When manganese(III) sulfide in R-3c (-1.5% biaxial strain in the (0001) plane) is calculated with PBEsol, the magnetization M is 0.0 Bohr magnetons per atom. When Ti<sub>5</sub>Co<sub>6</sub>Ni in Immm (at 3 GPa) is calculated with PBEsol, the volume per atom is 12 A^3/atom. When SrTaH<sub>7</sub> in P2<sub>1</sub>/m (at 12 GPa) is calculated with HSE06, the volumetric strain is -16.26 %. When BaMoS<sub>3</sub> in Pm-3m is calculated with r2SCAN, the electronic density of states near the Fermi level (within about 0.2 eV) is 0.520 states/eV per atom and the C<sub>44</sub> is 42.69 GPa. When YMnFeGe<sub>2</sub> in I-4m2 (+0.75% biaxial strain in the (001) plane) is calculated with PBEsol, the strain energy per atom is 0.779 meV atom⁻¹ and the average in-plane stress (tensile positive) is 1.368 GPa. When Zr<sub>2</sub>Ni<sub>4</sub>GaSb in P-3m1 is calculated with PBEsol, the ΔE<sub>f</sub> is -0.6 eV per atom. When Zr<sub>4</sub>AsP<sub>3</sub> in Pm-3m (on the lattice of Am4AsP3) is calculated with PBEsol (remark: doubtful), the electronic density of states near the Fermi level (within about 0.2 eV) is 0.577 states/eV per atom. We ran HSE12 on Au<sub>5</sub>Bi in P2/m (remark: doubtful: it relaxed to a cell whose proportions differ from the given one's by over 8%; without LO-TO splitting) and found that its maximum zone-center phonon frequency (no LO-TO splitting) is 113 cm^-1. We ran PBEsol on YLu<sub>2</sub>Cu<sub>3</sub> in P4/mmm and found that its electronic density of states near the Fermi level (within about 0.2 eV) is 0.502 states/eV per atom. We ran PBEsol+SOC on CoIr<sub>2</sub>In<sub>3</sub> in P-3m1 (on the lattice of CoNi2In3) and found that its magnetization M is 0.1 Bohr magnetons per atom. We ran HSE06 on MgY<sub>2</sub>Zn<sub>2</sub>Cd<sub>2</sub> in P-1 (P-1 order with 43% unlike pairs) (remark: doubtful: it includes the strain energy of another functional's geometry) and found that its total energy with respect to the C2/m-ordered phase is 17.08 meV atom⁻¹. We ran MACE-MPA-0 (machine-learned potential) on MgHg<sub>2</sub>ZnSe<sub>4</sub> in Ama2 and found that its bulk modulus is 43 GPa. When VNb<sub>2</sub>S<sub>3</sub>Se<sub>3</sub> in P3m1 (on the lattice of TaNb2S3Se3) is calculated with r2SCAN-L, the electronic density of states near the Fermi level (within about 0.2 eV) is 0.640 states/eV per atom, the spin polarization P close to the Fermi level is 29.79 % and the maximum site-projected spin moment is 1.255 μB. We ran PBEsol on CaCoCuSi2 in I-4m2 and found that its volume per atom is 15 A^3/atom. When Pd<sub>2</sub>AlSi in P2<sub>1</sub>/c is calculated with PBEsol, the electronic density of states near the Fermi level (within about 0.4 eV) is 0.238 states/eV per atom. When Fe5Ge2Si in Fmmm is calculated with PBEsol+DMFT (remark: not the ground state), the largest lasting magnetic moment of any d shell in the paramagnetic regime is 2.398 μB and the maximum equal-time d-shell moment is 2.637 μB. When NiHgC<sub>6</sub>N<sub>6</sub> in Fm-3m is calculated with HSE06 (remark: without LO-TO splitting), the maximum zone-center phonon frequency (no LO-TO splitting) is 2377 cm^-1. When Ti<sub>3</sub>Au<sub>5</sub> in P4/mmm is calculated with r2SCAN, the reflectivity at 589 nm is 48.61 %, the RI at 589 nm is 3.397, the absorption index k at 589 nm is 2.666, the RI at 193 nm is 1.418 and the absorption index k at 193 nm is 2.646. When TaMoCo<sub>8</sub>Al<sub>2</sub> in P3m1 is calculated with r2SCAN, the electronic density of states near the Fermi level (within about 0.4 eV) is 0.945 states/eV per atom, the spin polarization P close to the Fermi level is -40.33 % and the maximum site-projected spin moment is 1.844 μB. When NbWSi<sub>3</sub>C<sub>5</sub> in P3m1 is calculated with PBEsol, the lattice parameter along the a axis is 3.133 angstrom, the lattice parameter c is 13.52 angstrom, the crystal density is 6.087 g/cm³ and the average nearest-neighbor distance is 1.929 angstrom. When Zr<sub>8</sub>In<sub>4</sub>Al<sub>3</sub>Ga in I4/mmm is calculated with r2SCAN, the ΔE<sub>f</sub> is -0.5 eV per atom. When Ge<sub>2</sub>Si<sub>11</sub>C in Imm2 (at 6 GPa) is calculated with r2SCAN, the volume per atom is 18 A^3/atom. We ran PET-OMat-S (machine-learned potential) on KAlSTe in I212121 and found that its volume per atom is 32 A^3/atom. When Fe<sub>2</sub>Pd<sub>2</sub>Ni<sub>3</sub> in C2/m (+1.6% biaxial strain in the (001) plane) is calculated with r2SCAN, the electronic density of states near the Fermi level (within about 0.2 eV) is 0.785 states/eV per atom, the spin polarization P close to the Fermi level is -67.42 % and the maximum site-projected spin moment is 3.156 μB.